DFT results

Formula  System  Functional  Remark  Electron barrier (interface that the polarization points away from) [eV]  Electron barrier (interface that the polarization points toward) [eV]  Hole barrier (interface that the polarization points away from) [eV]  Hole barrier (interface that the polarization points toward) [eV]
(001)-oriented ferroelectric KNbO₃ film (P4mm) sandwiched between short-circuited TiN(001) electrodes  16 cation planes thick, ending in NbO2 below and KO above, rock-salt TiN strained to fit the film, started as one domain, polarized toward the top interface, polarity named as it started  PBEsol on r2SCAN+rVV10 geometries  the same calculation in HSE06 missed its lab check; the electrode is strained by up to 6.0%; the film split into two opposed domains, so its polarization and field are only means; carriers spilled into the film in r2SCAN+rVV10, so barriers and fields reflect a pinned band edge, not the interface; rough, as the potential in the film isn't linear  -0.34  -0.65  1.83  2.14
zero-bias MIM junction of FE Hf₀.₅Zr₀.₅O₂(111) (Pca2_1) with Ru(0001) on both sides  6 cation planes thick, ordered alloy, hcp Ru strained to fit the film, abrupt single-domain model, polarization counted from cubic fluorite, with Ge in place of all the outermost cations at its top interface, polarized toward the top interface  PBEsol on r2SCAN+rVV10 geometries  the same calculation in HSE06 missed its lab check; the film became distorted at an interface  1.56  2.00  2.44  2.01